Calculated properties

adsorbate-free α-Fe2O3(01-12), reaction Fe* + AlCl3(g) → [1 Al in Fe's place]* + FeCl3(g) at a top Fe atom (originally bonded to 5 O), in-plane supercell area: 1.35 nm2
functional: rev-vdW-DF2//r2SCAN+rVV10
remark: not checked against measurements
ΔE_rxn of the conversion: -0.27 eV

isolated neutral Rb–Pt atom pair, pair energy minus the sum of the isolated-atom energies, lowest state found
functional: scalar-relativistic PBE0
remark: not checked against measurements
potential energy of interaction with the atoms 0.35 Å apart: 9800.5 eV
potential energy of interaction with the atoms 0.4 Å apart: 6753.1 eV
potential energy of interaction with the atoms 0.45 Å apart: 4754.7 eV
potential energy of interaction with the atoms 0.5 Å apart: 3373.8 eV
potential energy of interaction with the atoms 0.6 Å apart: 1795.7 eV
potential energy of interaction with the atoms 0.7 Å apart: 1036.7 eV

interstitial hydrogen in amorphous InGaZnO4 quenched at 270 K/ps, 168-atom supercell, sample 1, E_F at the CBM, referenced to ½H2
functional: HSE
remark: a learned potential made the glass; the activation energy is too high, to judge by measurements
sum of the lowest formation energy and the long-range migration barrier, charge +1: 0.50 eV

the reaction CHCCHO* → CHCCO* + H* on Cu(111)
functional: harmonic transition-state theory on RPBE//rev-vdW-DF2
log10(k_1/s⁻¹), forward step, T = 200 °C: 3.6
log10(k_1/s⁻¹), forward step, T = 300 °C: 5.3
log10(k_1/s⁻¹), forward step, T = 400 °C: 6.6
log10(k_rev/s⁻¹) at 300 °C, per site at unit coverages: 5.9
log10 of the reaction probability per incident gas molecule at 300 °C: -7.2